Simulation summary

formula; symmetry; method; result
orthorhombic Ti3AlSi5(113) slab; Cmcm; r2SCAN; surface energy σ 1.80 J m-2
hexagonal TlGaO3; P63/mmc; HSE06; heat of formation -1.24 eV/atom